First-principles data

According to r²SCAN, ReCuAl2 (I-4m2) has a net magnetic moment μ of 0.0 Bohr magnetons per atom.